First-principles data

[LDA] CuNCO in P2_1/m: mean electron effective mass = 1.42 m_e
[WC] TaAu2 in Cmmm: theoretical band gap = 0.00 eV
[AM05] CoPtPdCu in F-43m: net magnetic moment = 0.64 μB/atom
[PET-MAD-S 1.6 (machine-learned potential)] Sr2CdAuZn4 in Pm: shear modulus (Hill average) = 19.72 GPa, Young's modulus (Hill average) = 51.99 GPa, Poisson's ratio (Hill average) = 0.318, longitudinal speed of sound in a polycrystal = 3.243 km/s, transverse speed of sound in a polycrystal = 1.674 km/s, elastic Debye temperature = 199.1 K